Calculated properties

r2SCAN gives a Ga atom (neighbours O at 1.81, 1.86, 1.88 and 1.93 Å; nearest metal Zn at 2.93 Å; 4.47 Å from the defect) at an O vacancy (charge +1; the missing O was bonded to 3 Ga; nearest metals Ga at 1.9 Å, Ga at 2.1 Å, Ga at 2.2 Å, Zn at 2.9 Å and Ga at 3.0 Å) in amorphous Ga-Zn oxide (Ga:Zn = 5:1) (remark: not checked against measurements; a learned potential made the glass; it may ionize in a larger cell; this method's Ga and In couplings were 30 to 70% too small in two measured radicals; the isotropic part lacks core polarization; this form is never the stable one in HSE06) an isotropic ⁶⁹Ga hyperfine coupling of 159 MHz, a principal ⁶⁹Ga hyperfine value (smallest in size) of 156 MHz, a principal ⁶⁹Ga hyperfine value (middle in size) of 156 MHz and a principal ⁶⁹Ga hyperfine value (largest in size) of 167 MHz.
r2SCAN gives a Ga atom (neighbours O at 1.80, 1.86 and 1.88 Å; nearest metal Zn at 2.79 Å; 1.78 Å from the defect) with the most spin in its sphere at an O vacancy (charge +1; the missing O was bonded to 2 In and 1 Ga; nearest metals Ga at 1.8 Å, In at 2.3 Å, In at 2.6 Å, Zn at 2.7 Å and Ga at 3.1 Å) in low-density amorphous InGaZnO$_{4}$ (4.75 g/cm³) (remark: not checked against measurements; a learned potential made the glass; this method's Ga and In couplings were 30 to 70% too small in two measured radicals; the isotropic part lacks core polarization; this form is never the stable one in HSE06) an isotropic ⁶⁹Ga hyperfine coupling of 1758 MHz, a principal ⁶⁹Ga hyperfine value (smallest in size) of 1692 MHz, a principal ⁶⁹Ga hyperfine value (middle in size) of 1694 MHz and a principal ⁶⁹Ga hyperfine value (largest in size) of 1887 MHz.